Computed values

- perovskite SrTiO3 with 4 Ca for Sr in 8 formula units, one quasi-random cell, (110) film at +2% biaxial strain, space group P1, pseudocubic axes a ≤ b, single domain at 0 K and fixed strain: GGA-PBEsol (remark: the same calculation in r2SCAN+rVV10 missed its lab check; the perovskite cell's tilts and polarity may come from its cation order; for one orientation of the dopants; the field probably drives it into or near another form; the cell is polar, so this may be a frozen ferroelectric's response; omits the quantum motion that keeps real SrTiO3 non-polar) large-signal out-of-plane permittivity over ±1 MV/cm 112, induced OOP polarization at 1 MV/cm (dielectrically stiffer sense) 7.00 μC cm⁻², out-of-plane energy storage density at 1 MV/cm (stiffer polarity) 3.35 J/cm³